Computed values

Ge₃LiTe₄ [Cmmm, #65] by r2SCAN+rVV10 => total magnetic moment per atom 0.00 μ_B/atom
InGaAs2 [I-42d] by RPBE (remark: relaxed again to a volume 9% larger than its try's) => DFT-RPBE adsorption energy E_ads of H 0.62 eV, OH adsorption energy (RPBE) 0.74 eV, H adsorption energy minus OH adsorption energy (RPBE) -0.12 eV
Ge₇OsTe₁₆ [I4̄, #82] by r2SCAN+rVV10 => B_0 20 GPa
HgPm₄Se₃ [I4/mmm, #139] by PBEsol => average volume per atom 26.0 Å³/atom
OsPSc [Ima2, #46] by r²SCAN => formation energy from the elements -1.09 eV atom⁻¹
Ag₃Al₂Zn [Pmmn, #59] by r2SCAN+rVV10 => density 7.72 g cm⁻³, energy relative to competing phases 8 meV/atom, cohesive energy of the solid 3.15 eV atom⁻¹, D(E_F) 0.27 per eV per atom
Ag₃Bi₂Cs₂ [R3̄m, #166] by r²SCAN (remark: the magnetic order is undecided) => total magnetic moment per atom 0.14 μ_B/atom
Mn3SnC [Pm-3m] by r²SCAN => formation energy from the elements -0.09 eV atom⁻¹
Cd₂MgSTe₂ [Imm2, #44] by r2SCAN+rVV10 => average volume per atom 30.3 Å³/atom
Sr2CuZn2 [Cmcm] by r2SCAN+rVV10 => total magnetic moment per atom 0.00 μ_B/atom
CsGd2CuS4 [Cmcm] by HSE06 => computed smallest direct band-gap energy E_g,dir 2.00 eV
Na₂O₆TeTi [R3, #146] by r²SCAN => B_0 88 GPa
CCr₃Nb₃ [Fd3̄m, #227], compare: mixture by RPBE => V_0 (RPBE) 13.93 Å³/atom, RPBE formation energy -0.195 eV atom⁻¹
MgO₃Pt [R3̄, #148] by r²SCAN => total magnetic moment per atom 0.00 μ_B/atom
HfS₂SeTl₂ [P2₁/m, #11], Vac_Se⁰ by r2SCAN+rVV10 => total magnetic moment difference (cell with one vacancy minus perfect cell) 0.00 μB
Hf4Sn2CN [P-3m1], neutral N vacancy by r²SCAN => total magnetic moment difference (cell with one vacancy minus perfect cell) 0.00 μB
SeTeZn₂ [I4̄2d, #122], (001)-oriented surface by r2SCAN+rVV10 => surface energy 0.62 J/m^2
Ba₄Hf₅O₁₅Sr [R3̄m, #166], Vac_O⁰ by r²SCAN => total magnetic moment difference (cell with one vacancy minus perfect cell) 0.00 μB
B₂InO₆Y [R3̄, #148] by HSE06 with spin-orbit coupling where it matters, over all directions => electron effective mass 0.60 m0
MoRuV₂ [Fm3̄m, #225] by r2SCAN+rVV10 => density 9.09 g cm⁻³, energy relative to competing phases -26 meV/atom, cohesive energy of the solid 5.95 eV atom⁻¹, D(E_F) 0.35 per eV per atom
AsGaSZn [R3m, #160], (112̄0)-oriented surface by HSE06, as a correction to r2SCAN+rVV10 => ionisation potential at the HSE06 level 5.51 eV, electron affinity χ of the lowest-energy surface calculated with HSE06 3.47 eV
Mg₃Nb₆O₁₁ [P3̄m1, #164], (0001)-oriented surface by r²SCAN => work function φ 3.20 eV
O₃SrZn₂ [Pmn2₁, #31] by HSE06 => computed bandgap energy 3.24 eV
Hf₃O₁₀Sr₄ [I4/mmm, #139] by r²SCAN => clamped-ion permittivity ε_∞ computed with the r2SCAN functional 3.94
BRuSr [P4/nmm, #129] by r2SCAN+rVV10 => average volume per atom 23.5 Å³/atom
Ag₃NiO₆ [P2/m, #10] by r²SCAN => modulus of rigidity 30 GPa, elastic modulus 83 GPa
Ba3SrMo4O16 [P1] by HSE06 => bandgap calculated with spin–orbit coupling (SOC) 5.64 eV, density 4.82 g cm⁻³, energy relative to competing phases 5 meV/atom
AlFe₃Pt₄ [P4/mmm, #123] by r²SCAN => density 14.41 g cm⁻³, energy relative to competing phases 16 meV/atom, cohesive energy of the solid 5.56 eV atom⁻¹, D(E_F) 0.45 per eV per atom
IrLa₄ [I4₁/amd, #141], (103)-oriented surface by PBEsol => work function φ 2.63 eV
AlNb₈Rh₂₃ [P4/mmm, #123] by r²SCAN => modulus of rigidity 145 GPa, elastic modulus 369 GPa
MgAl2SiN4 [Pmn21] by GW (G0W0 from r2SCAN) => computed bandgap energy 6.44 eV
Tl2ZnSnTe4 [I-42m], (110) surface by r²SCAN => ionisation energy 4.64 eV